According to AM05, Sr<sub>2</sub>CaTi<sub>2</sub>O<sub>7</sub> (I4mm, #107) (+2.25% (100) biaxial strain) has a computed smallest direct gap of 2.120 eV.
At the GW (G0W0 from LDA) level, 1T-hafnium disulfide shows a computed smallest direct gap of 2.869 eV.
At the HSE06 level, ordered W<sub>0.75</sub>Mo<sub>0.25</sub>SeTe (Pmm2, #25) (uniaxial ε_[001] = -3%, ε<sub>⊥</sub> = 0) shows a computed smallest direct gap of 1.323 eV.
According to PBE+D3(BJ), Al8Te2Se5S (Pm) (on the lattice of Ga8Te2Se5S) has a computed smallest direct gap of 0.771 eV.